First-principles data

We ran PBEsol on HSE06 geometries on Mg on Ge's site in diamond-cubic Ge in Fd-3m (at the measured lattice, charge -1, spin 1/2, about Cs symmetry, nucleus: Ge with 4 Ge at 2.44 to 2.46 Å, 6.32 Å from the atom with the most spin, mean of 2 alike) (remark: not fully relaxed; probably depends on the cell's size; sensitive to the k-mesh; the isotropic part lacks core polarization) and found that its isotropic ⁷³Ge hyperfine constant is -1.00 MHz and its ⁷³Ge dipolar hyperfine constant T (A∥ = a_iso + 2T) is -1.23 MHz.
When a substitutional Cd impurity at the Ge site in tetragonal germanium dioxide (charge 0, spin 1, about D2h symmetry, nucleus: Ge with 6 O at 1.84 to 1.93 Å, 2.94 Å from the atom with the most spin, mean of 2 alike) is calculated with PBEsol on HSE06 geometries (remark: not a gapped ground state in this method; the isotropic part lacks core polarization), the isotropic ⁷³Ge hyperfine constant is 4.73 MHz and the ⁷³Ge dipolar hyperfine constant T (A∥ = a_iso + 2T) is -0.07 MHz.
When a substitutional Ag impurity at the Si site in zinc-blende SiGe (an ordered alloy, charge 0, spin 1/2, about Cs symmetry, nucleus: Ge with 3 Si at 2.36 to 2.38 Å and 1 Ag at 2.47 Å, 4.09 Å from the atom with the most spin) is calculated with PBEsol on HSE06 geometries (remark: not the lowest state that a search found; not HSE06's ground state; may be spin-contaminated; sensitive to the k-mesh; rough, as it's sensitive to the k-mesh; the isotropic part lacks core polarization), the isotropic ⁷³Ge hyperfine constant is -9.56 MHz and the ⁷³Ge dipolar hyperfine constant T (A∥ = a_iso + 2T) is -2.57 MHz.